With GGA-PBE, we obtain for KAlSi (P4/nmm, no. 129) a calculated energy band gap of 0.0 eV.
With r2SCAN, with faces that a learned potential relaxed and DFT didn't, we obtain for Li2NiF4 (Cmmm, no. 65) a nanoparticle formation energy ΔEf at a size of 5 nm, using slab models relaxed only with a machine-learned interatomic potential of -2.692 eV per atom.